First-principles data

Cd1 Hg2 S1 Te2 in Imm2, (100)-oriented surface, 4.5 Å film by SCAN+rVV10 -> electron affinity χ 4.22 eV